{"formula": "[As(C4H3O6)(OH)3]- in aqueous media", "case": "octahedral, singlet, ligand bound by 2 alcohol O and 1 carboxyl O, protonated at carboxyl O; ligand, in any protonation state: L-tartrate", "xc": "B3LYP-D4/C-PCM with no outer waters", "shortest bond length from As to the ligand's alcohol O [Å]": 1.866, "longest bond length from As to the ligand's alcohol O [Å]": 1.893, "As–O coordination distance for the bound carboxyl group [angstrom]": 2.004, "shortest arsenic–hydroxide bond length [angstrom]": 1.800, "longest As–O(hydroxo) distance [angstrom]": 1.825}